AuCu2Hf3 in No. 99 by r2SCAN meta-GGA => net magnetic moment μ 0.05 Bohr magnetons per atom
C18H14N2O2 in No. 2 by r2SCAN+SOC => spin splitting ΔEVB 0.00 meV, valence-band spin-splitting coefficient α 0.00 eV Å, spin splitting ΔCB 0.00 meV, conduction-band spin-splitting coefficient α 0.00 eV Å
cubic antiperovskite SnBa3N, 119Sn Mössbauer spectroscopy by r2SCAN+rVV10 => isomeric shift of Sn referred to CaSnO3 or SnO2 1.98 mm/s, QS(Sn) 0.00 mm/s
La2Pd5P2 in P4/mmm by r2SCAN meta-GGA => g(EF) 0.23 per eV per atom
InMn4C2As in No. 187 by r2SCAN meta-GGA => ρλ along the worst axis 75.2 ×10⁻¹⁶ Ω m²
Sc3Pt3Zn2 in P63/mcm by r2SCAN meta-GGA => bandwidth of hyperbolic dispersion 0.00 eV, mean interband ε″ (800–2500 nm) 48
Ni4HfSi2 in No. 136 by r2SCAN meta-GGA => bandwidth of hyperbolic dispersion 0.00 eV, mean interband ε″ (800–2500 nm) 46
CaMgAg6 in Pmm2 by r2SCAN meta-GGA => occupation n_4d per Ag atom 9.9, silver 4d band centre (filled states only, Fermi level at zero) -5.01 eV
HfNb3P6O24 in No. 146 by r2SCAN meta-GGA => CBM effective mass 4.40 m0
CoMgLa3 in No. 12 by r2SCAN meta-GGA => ħω_p 2.15 eV, root mean square (RMS) electron velocity on the Fermi surface 2.28 ×10⁵ m/s, ρλ 26.3 ×10⁻¹⁶ Ω m², plasma frequency along the direction where it is lowest 2.06 eV, largest intraband plasma frequency 2.26 eV, best-axis ρλ 23.9 ×10⁻¹⁶ Ω m²
C10H12N2O6S2 in No. 14 by HSE06 hybrid DFT => calculated bandgap 3.59 eV
K4V2O19S4 in No. 2 by r2SCAN meta-GGA => B0 23 GPa
In4PtRhSc2 in No. 38 by r2SCAN meta-GGA => average Bader volume of Sc 12.8 Å3, average Bader volume of Rh 23.5 Å3, average Bader volume of Pt 26.4 Å3, average Bader volume of In 22.0 Å3
ZnAgKS2 in No. 67 by r2SCAN+rVV10 => occupation n_3p per S atom 5.2, normalized first moment of the occupied S 3p projected density of states about the VBM -2.65 eV
InCu3Pd4 in No. 139 by r2SCAN meta-GGA => Pd 4d partial density of states at the Fermi level per eV per Pd atom 0.17, Cu 3d partial density of states at the Fermi level per eV per Cu atom 0.13, In 5s partial density of states at the Fermi level per eV per In atom 0.070, In 5p partial density of states at the Fermi level per eV per In atom 0.34
Cu5CaP2 in No. 71 by r2SCAN meta-GGA => Cu–P nearest-neighbor distance 2.26 Å, Ca–P nearest-neighbor distance 2.91 Å
Pt4SrBa2Sb3 in No. 115 by r2SCAN+rVV10 => Ba 5d partial density of states at the Fermi level per eV per Ba atom 0.42, Sr 4d partial density of states at the Fermi level per eV per Sr atom 0.23, Pt 5d partial density of states at the Fermi level per eV per Pt atom 0.30, Sb 5s partial density of states at the Fermi level per eV per Sb atom 0.044, Sb 5p partial density of states at the Fermi level per eV per Sb atom 0.41
Nb2SiTe4 in No. 2 by r2SCAN+rVV10 => heat of formation -0.57 eV per atom
C12H10Br3N3O2 in No. 2 by r2SCAN+SOC => Eg (r2SCAN+SOC) 1.37 eV
PaAc2RbS6 in No. 146 by r2SCAN+rVV10 => average net Bader charge per Rb atom 0.82 e, average net Bader charge per Ac atom 2.11 e, average net Bader charge per Pa atom 2.38 e, average net Bader charge per S atom -1.23 e
AmCs2Cl8 in No. 12 by r2SCAN+rVV10 => convex hull distance ΔE_hull 36 meV/atom, energy of cohesion 3.15 eV per atom, ρ_calc 3.54 g/cc, E_form (SOC) -1.846 eV per atom
ZnHf4C2P in No. 187 by r2SCAN meta-GGA => ratio of absorption cross-section to particle volume for a small sphere suspended in water at wavelengths of 400 to 700 nm 15 μm²/μm³, ratio of absorption cross-section to particle volume for a small sphere suspended in water at wavelengths of 700 to 1350 nm 9.0 μm²/μm³
Na2Ru(NO)(NO2)4(OH)·2H2O in No. 12 by r2SCAN shifted to the HSE06 gap => static refractive index n(0) 1.82, high-frequency dielectric constant ε∞ 3.31, refractive index at 589 nm 1.89, Δn(λ → ∞) 0.393, refractive-index anisotropy at 589 nm 0.454, Vd 15
huntite-type terbium iron borate by r2SCAN+U => net moment of the non-4f electrons 0.00 μB per formula unit